Computed values

Formula	Space group	Theory	k-space distance between the Weyl points nearest E<sub>F</sub> (HSE06) [Å⁻¹]	Base-10 logarithm of the electron carrier concentration per cubic centimeter at 300 K, calculated with the HSE06 hybrid functional
Sb<sub>4</sub>Te<sub>3</sub>	R-3m	HSE06 with spin-orbit coupling	0.00	18.2